With r2SCAN+U, we obtain for TiGeMoO6 in P-421m a heat of formation of -2.4 eV/atom.
With r2SCAN+rVV10, we obtain for chalcopyrite ZnSiSb2 (non-spin-polarized) a heat of formation of 0.0 eV/atom.